Q: What does HSE06 (on a learned potential's structures, which DFT didn't relax again where its forces were small, with any size correction from that potential's own relaxations, and in HSE06's lattice) give for TiSnO4 (space group Cmmm) (remark: here with no correction for the supercell's size)?
A: The HSE06 hybrid-functional 3D percolation barrier for oxygen vacancy hopping is 2.00 eV.

Q: What does HSE06 (on a learned potential's structures, which DFT didn't relax again where its forces were small, with any size correction from that potential's own relaxations, and in HSE06's lattice) give for orthorhombic LaScO3 (space group Pnma)?
A: The HSE06 hybrid-functional 3D percolation barrier for oxygen vacancy hopping is 0.57 eV.